Calculated properties

formula	space group	system	theory	remark	result	experimental value
Y6UO12	R-3	-	DFT-r2SCAN	-	average on-site force constant of Y 233 N/m; average on-site force constant of U 663 N/m; average on-site force constant of O 170 N/m	-
Tl2Te3	C2/c	-	r²SCAN and r²SCAN+rVV10	-	highest polar longitudinal optical phonon frequency 122 cm⁻¹	-
Ba2ZnZrS5	Cmc2_1	-	HSE06 with spin–orbit coupling	-	intrinsic Seebeck coefficient at 900 K -644 μV/K	-
anosovite-type tritantalum pentanitride	-	-	DFT-r2SCAN	-	compliance coefficient S11 (0 K) 3.62 1/TPa; compliance coefficient S22 (0 K) 3.23 1/TPa; compliance coefficient S33 (0 K) 2.97 1/TPa; compliance coefficient S12 (0 K) -1.49 1/TPa; compliance coefficient S13 (0 K) -1.04 1/TPa; compliance coefficient S23 (0 K) -0.42 1/TPa	-
monocalcium gallate (CaGa2O4)	Pna2_1	hole-type charge carriers	r²SCAN with spin–orbit coupling	The holes are so heavy that they may hop rather than move in bands, which the calculation assumes	Seebeck coefficient (1e+18 cm⁻³ doping, 300 K) 762 μV/K; Seebeck coefficient (1e+19 cm⁻³ doping, 300 K) 564 μV/K; Seebeck coefficient (1e+20 cm⁻³ doping, 300 K) 366 μV/K; Seebeck coefficient (1e+21 cm⁻³ doping, 300 K) 167 μV/K	-
NiAs-type nickel bismuthide	P6_3/mmc	-	PBEsol with spin–orbit coupling	-	electron–phonon mass-enhancement parameter λ 0.36; percentage of the electron-phonon coupling constant λ from the three lowest branches 35 %; superconducting critical temperature Tc 0.00 K; superconducting Tc from anisotropic theory 0.14 K; electronic specific heat coefficient γ including electron-phonon enhancement 4.6 mJ/(K² mol of formula units); N(EF) for both spins 0.71 per eV per atom	superconducting temperature = 4.25 K (B8_1)
sodium nickel carbonophosphate (Na3Ni(CO3)(PO4))	P2_1/m	-	r²SCAN+U and HSE06	-	clamped-ion dielectric permittivity ε(∞) 2.51; phonon contribution to the static permittivity 3.82; optical refractive index 1.58; birefringence magnitude 0.066; reflectivity below the band gap 0.051; electronic polarizability 11.8 Å³ per formula unit	-
BaSrMnSe3	Pnma	temp. 300 K	r²SCAN+rVV10	-	a-axis κph within one 100 nm crystallite 0.87 W/m·K; lattice thermal conductivity κL of an individual 100 nm crystallite along the b axis 1.9 W/m·K; c-axis lattice thermal conductivity of a single 100 nm grain 0.86 W/m·K	-